Compound, Symmetry, System, Method, Remark, Result
SnGeSb2Te5, Cm, "(010) surface, 6.2 Å film", r2SCAN, -, surface energy γ 0.10 J/m2
WNbTe4, Cm, -, PBE, doubtful: it includes the strain energy of another functional's geometry, formation energy from the elements -0.14 eV per atom
ordered In0.8Ga0.2Sb, Imm2, -, PBEsol, -, unit-cell parameter a 4.566 Å; cell length b 22.77 Å; cell length c 6.421 Å; density ρ 5.659 g/cc; average distance from each atom to its closest neighbor 2.755 Å; minimum distance between any two atoms 2.656 Å
PdCs2Cl4, P4/mmm, "neutral missing Pd atom (VPd), 28-atom cell", BLYP, -, calculated widest DOS gap near the Fermi level EF 2.903 eV; calculated energy separation between the highest filled and lowest empty states 0.000 eV